At the PBEsol level, CrOs3Ru2V6 in Immm shows a longitudinal speed of sound in a polycrystal of 6.178 km/s, a transverse speed of sound in a polycrystal of 3.223 km/s and an elastic Debye temperature of 456.2 K.
At the PBEsol level, Zr2Ag2In3Sn in Fmmm shows a longitudinal speed of sound in a polycrystal of 4.384 km/s, a transverse speed of sound in a polycrystal of 2.401 km/s and an elastic Debye temperature of 292.6 K.
According to HISS, B3N6NaSr4 in Im-3m has a longitudinal speed of sound in a polycrystal of 6.096 km/s, a transverse speed of sound in a polycrystal of 3.459 km/s and an elastic Debye temperature of 462.7 K.
At the PBEsol level, Co6FeNi2 in Immm shows a longitudinal speed of sound in a polycrystal of 6.347 km/s, a transverse speed of sound in a polycrystal of 3.357 km/s and an elastic Debye temperature of 510.3 K.